Simulation summary

Q: What does r²SCAN+rVV10 with HSE06 band edges give for Va_K in tetragonal AsKLi2Se4 (space group I-42m) (Δμ at the growth limit of lowest defect ΔH_f) (remark: further charges may be stable)?
A: The ΔH_f (E_F = E_VBM + E_g/2) is 1.09 eV.

Q: What does r²SCAN give for the CuAu-ordered AlGaN2(100) surface (space group P-4m2) (terminated by GaN over AlN, from the bulk band edges)?
A: The CBM depth below vacuum is 2.99 eV.

Task: estimate the DD-RSH-CAM result for F_Te in rhombohedral indium telluride InTe (space group R3m) (Wyck. 3a, frac. coords. 0 0 0.49).
Answer: (+/-) defect level above the top of the valence band 0.48 eV and (+/-) defect level below the bottom of the conduction band 0.77 eV

Task: estimate the DD-RSH-CAM result for O vacancy in RbTmP4O12 (space group P21/c) (site 4e at 0.16 0.71 0.1) (remark: 4f levels left out).
Answer: (-/2-) defect level above the top of the valence band 8.73 eV and (-/2-) defect level below the bottom of the conduction band 1.57 eV

Q: What does r²SCAN+rVV10 with HSE06 band edges give for O_P in tetragonal magnesium mercury tin phosphide MgHgSn2P4 (space group I-4)?
A: The number of unpaired electrons (q = +1) is 0.00, the number of unpaired electrons (q = 0) is 1 and the number of unpaired electrons (q = -1) is 0.00.

Q: What does r²SCAN give for the orthorhombic lanthanum iridium germanide LaIrGe2(001) surface (space group Cmcm) (terminated by LaIrGe2 over LaIrGe2)?
A: The surface energy per unit area is 1.14 J/m^2.

Q: What does r²SCAN with HSE06 band edges give for Er on Ca's site in Ca5(BO3)3F (space group Cm) (site 4b at 0.11 0.38 0.29, in the growth that favours it most)?
A: The defect formation energy of the +1 charge state for E_F at the valence band edge is -3.53 eV and the defect formation energy of the -1 charge state for E_F at the valence band edge is 7.13 eV.

Q: What does r²SCAN with HSE06 band edges give for H_i in monoclinic La2O7Si2 (space group C2/m)?
A: The (+/-) defect level above the top of the valence band is 4.00 eV and the (+/-) defect level below the bottom of the conduction band is 2.22 eV.

Q: What does r²SCAN give for the ilmenite MgO3Ti(01-12) surface (terminated by O over O and MgTi, from the bulk band edges)?
A: The CBM depth below vacuum is 2.84 eV.

Q: What does r²SCAN give for the (100) surface of WMo5Al2 (space group P-4m2) (ending in half a plane of Mo over Mo2Al)?
A: The WF is 4.26 eV.

Task: estimate the r²SCAN with HSE06 band edges result for Va_N in monoclinic La5NO2S4 (space group C2/m) (Δμ at the growth limit of lowest defect ΔH_f) (remark: further charges may be stable).
Answer: ΔH_f (E_F = E_VBM + E_g/2) -0.16 eV

Q: What does r²SCAN with HSE06 band edges give for Ta_Cd in trigonal barium cadmium tantalum oxide Ba3CdTa2O9 (space group P-3m1) (remark: further charges may be stable)?
A: The number of unpaired electrons (q = +3) is 0.00, the number of unpaired electrons (q = +2) is 1 and the number of unpaired electrons (q = 0) is 3.

Q: What does HSE give for H_i in 3C-GaP?
A: The M_tot (q = +1) is 0 μ_B and the M_tot (q = -1) is 0 μ_B.

Q: What does r²SCAN+rVV10 with HSE06 band edges give for Te_Br in trigonal potassium indium bromide KInBr3 (space group P-3) (6g position, fractional coordinates 0.09, 0.39, 0.12, growth environment where the defect forms most readily)?
A: The ΔH_f (E_F = E_VBM + E_g/2) is 1.06 eV.

Task: estimate the HSE result for Be_Si in alpha-N4Si3 (Wyckoff position 6c at (0.09, 0.83, 0.29)) (remark: further charges may be stable).
Answer: emission FWHM at 300 K for electron capture in charge state -1 0.72 eV

Task: estimate the r²SCAN result for a self-localized electron in hexagonal BaCF2O3Zn (space group P63/m).
Answer: self-trapping energy 1.49 eV, trap level below the conduction band edge 4.00 eV, energy cost of the lattice distortion 2.51 eV and hopping activation energy E_a 0.98 eV